compound & symmetry & theory & result \\
\hline
Sr3Zn4Al2 & C2/m & r²SCAN & ħω_p (intraband, unscreened) 3.39 eV; lowest unscreened intraband plasma energy over electric-field directions 2.55 eV; lowest plasmon excitation energy 10.98 eV; localised surface plasmon Q factor (−ε$_{1}$/ε$_{2}$) for 633 nm light 0.57; solar absorptivity of the opaque material 37 %; VLT (10 nm film) 29 % \\
SnPt$_{9}$Y$_{2}$ & P4/mmm & r²SCAN & ħω_p (intraband, unscreened) 3.54 eV; lowest unscreened intraband plasma energy over electric-field directions 3.18 eV; lowest plasmon excitation energy 12.94 eV; solar absorptivity of the opaque material 43 %; VLT (10 nm film) 14 %; spectral width of the hyperbolic regime 0.00 eV \\
GaAuMg & P$\bar{6}$2m & r²SCAN & ħω_p (intraband, unscreened) 5.90 eV; lowest unscreened intraband plasma energy over electric-field directions 5.61 eV; lowest plasmon excitation energy 11.12 eV; localised surface plasmon Q factor (−ε$_{1}$/ε$_{2}$) for 633 nm light 0.69; solar absorptivity of the opaque material 28 %; VLT (10 nm film) 23 % \\
beta-Be$_{17}$Ti$_{2}$ & - & r²SCAN & ħω_p (intraband, unscreened) 3.76 eV; lowest unscreened intraband plasma energy over electric-field directions 3.51 eV; lowest plasmon excitation energy 19.32 eV; localised surface plasmon Q factor (−ε$_{1}$/ε$_{2}$) for 633 nm light 0.06; solar absorptivity of the opaque material 44 %; VLT (10 nm film) 28 % \\
Hf4NbC4 & I4/m & r²SCAN & ħω_p (intraband, unscreened) 3.82 eV; lowest unscreened intraband plasma energy over electric-field directions 3.33 eV; lowest plasmon excitation energy 21.30 eV; solar absorptivity of the opaque material 50 %; VLT (10 nm film) 33 %; spectral width of the hyperbolic regime 0.00 eV \\
ZnRhZrMg & F$\bar{4}$3m & r²SCAN & ħω_p (intraband, unscreened) 4.60 eV; lowest plasmon excitation energy 13.84 eV; solar absorptivity of the opaque material 44 %; VLT (10 nm film) 23 %; average interband ε₂ between 800 and 2500 nm 27 \\
ScPSe3 & R-3 & r2SCAN+rVV10 & ħω_p (intraband, unscreened) 2.05 eV; lowest unscreened intraband plasma energy over electric-field directions 0.70 eV; lowest plasmon excitation energy 1.64 eV; photon-energy span of the clear window above the plasmon 0.00 eV; solar absorptivity of the opaque material 67 %; VLT (10 nm film) 76 % \\
Ni2ZnP2 & C2/m & r²SCAN & ħω_p (intraband, unscreened) 5.04 eV; lowest unscreened intraband plasma energy over electric-field directions 4.25 eV; lowest plasmon excitation energy 18.85 eV; solar absorptivity of the opaque material 47 %; VLT (10 nm film) 25 %; spectral width of the hyperbolic regime 0.00 eV \\
Al$_{3}$Y$_{2}$Ge$_{2}$ & C2/m & r²SCAN & ħω_p (intraband, unscreened) 4.35 eV; lowest unscreened intraband plasma energy over electric-field directions 3.81 eV; lowest plasmon excitation energy 15.36 eV; solar absorptivity of the opaque material 40 %; VLT (10 nm film) 16 %; spectral width of the hyperbolic regime 0.00 eV \\
In$_{3}$CuRh$_{4}$ & P4/mmm & r²SCAN & ħω_p (intraband, unscreened) 4.54 eV; lowest unscreened intraband plasma energy over electric-field directions 4.44 eV; lowest plasmon excitation energy 12.75 eV; localised surface plasmon Q factor (−ε$_{1}$/ε$_{2}$) for 633 nm light 0.07; solar absorptivity of the opaque material 43 %; VLT (10 nm film) 25 % \\
InPd$_{14}$Hf & P4/mmm & r²SCAN & ħω_p (intraband, unscreened) 4.24 eV; lowest unscreened intraband plasma energy over electric-field directions 3.80 eV; localised surface plasmon Q factor (−ε$_{1}$/ε$_{2}$) for 633 nm light 0.41; solar absorptivity of the opaque material 34 %; VLT (10 nm film) 23 %; spectral width of the hyperbolic regime 0.00 eV \\
Nd3AlC & Pm-3m & r²SCAN & ħω_p (intraband, unscreened) 1.83 eV; lowest plasmon excitation energy 7.26 eV; solar absorptivity of the opaque material 50 %; VLT (10 nm film) 21 %; average interband ε₂ between 800 and 2500 nm 23 \\
SnCuIrMg & F$\bar{4}$3m & r²SCAN & ħω_p (intraband, unscreened) 6.80 eV; lowest plasmon excitation energy 17.41 eV; solar absorptivity of the opaque material 36 %; VLT (10 nm film) 39 %; average interband ε₂ between 800 and 2500 nm 19 \\
Sn$_{4}$PdNiCa$_{2}$ & Amm2 & r²SCAN & ħω_p (intraband, unscreened) 4.62 eV; lowest unscreened intraband plasma energy over electric-field directions 4.45 eV; lowest plasmon excitation energy 13.14 eV; solar absorptivity of the opaque material 44 %; VLT (10 nm film) 27 %; spectral width of the hyperbolic regime 0.00 eV \\
CuPt$_{9}$Y$_{2}$ & P4/mmm & r²SCAN & ħω_p (intraband, unscreened) 4.21 eV; lowest unscreened intraband plasma energy over electric-field directions 3.02 eV; lowest plasmon excitation energy 21.51 eV; solar absorptivity of the opaque material 38 %; VLT (10 nm film) 14 %; spectral width of the hyperbolic regime 0.00 eV \\
Bi$_{2}$LaO$_{6}$ & P$\bar{3}$1m & r²SCAN & ħω_p (intraband, unscreened) 1.62 eV; lowest unscreened intraband plasma energy over electric-field directions 0.71 eV; lowest plasmon excitation energy 10.07 eV; interband absorption edge 0.67 eV; solar absorptivity of the opaque material 85 %; VLT (10 nm film) 92 % \\